The (010) surface of In3Al2P5 (Cm) (6.1 Å film) was studied in r2SCAN meta-GGA, where its ionization energy equals 5.66 eV.

Within r²SCAN+D3(BJ), the (100) surface of ScGeTaO6 (P42nm) (9.3 Å film) is found to have an ionization energy of 8.10 eV.

Within r2SCAN meta-GGA, the (001) facet of triclinic RbCdGeAs2 (#2) (12.2 Å film) is found to have an ionization energy of 4.26 eV.

A film, in (100) orientation, of MgCdZn4O6 (about 13 Å thick ({001} on the underlying tetragonal axes), with Sn for the outermost Zn) was studied in DFT (PBEsol), where its ionization energy equals 5.08 eV.

Within DFT (PBEsol), the (010) surface of LaLu2AlO6 (Pmn21) (11.1 Å film) is found to have an ionization energy of 4.75 eV.

The (100) surface of InGaPSb (Pmm2) (6.3 Å film) was studied in HSE06 hybrid DFT, where its ionization energy equals 4.81 eV.

Within HSE06 hybrid DFT, the (100) facet of monoclinic SrTeF6 (#12) (13.4 Å film) is found to have an ionization energy of 7.99 eV.

Within HISS, Ti_Hf (12-fold site) in a sheet of HfSTe (1 in 12) (remark: doubtful) is found to have an ionization energy of 5.32 eV.

Within DFT-LDA, the (11-20) facet of trigonal BaIrGaO6 (#149) (7.8 Å film) is found to have an ionization energy of 5.86 eV.

Within HISS, the (0001) surface of Ba3AlN3 (P63/m) (11.1 Å film) is found to have an ionization energy of 3.34 eV.

Within r²SCAN+SOC, the (11-20) facet of hexagonal Sr2Au2PAs (#187) (8.8 Å film) is found to have an ionization energy of 3.77 eV.

Within PBEsol+D3, the (010) surface of GaO (Immm) (9.9 Å film) is found to have an ionization energy of 5.31 eV.